First-principles data

With DFT-PBEsol, we obtain for Ti6PtSn [Pm-3] a DOS within ~0.4 eV of E_F of 1.167 states/eV per atom.
Calculations on Hf2Zn3Ga [Fmmm] with DFT-r2SCAN yield a DOS within ~0.4 eV of E_F of 0.401 states/eV per atom.
With r2SCAN+rVV10, we obtain for the (0001) surface of Ni3Ge2 [R-3m] (6.1 Å thick film) an E_surf of 1.68 J/m².
Calculations on the (010) surface of Ba4SbBr5 [C2/m] (7.4 Å film) with DFT-r2SCAN yield an ionisation energy of 3.13 eV.